Calculated properties

An In atom (bonded to 5 O; 3.50 Å from the defect) at an O vacancy holding one H (charge +1; as H on metal; the missing O was bonded to 1 In, 1 Ga and 2 Zn; nearest metals Ga at 1.9 Å, Zn at 2.1 Å, Zn at 2.5 Å, In at 2.6 Å and Ga at 3.5 Å) in non-crystalline InGaZnO4 formed by cooling at 3 kelvin per picosecond was studied in LAK on r²SCAN geometries (remark: such values missed their lab check, which had only other elements; a learned potential made the glass), where its ¹¹⁵In nuclear quadrupole coupling constant (C_Q) equals 180 MHz.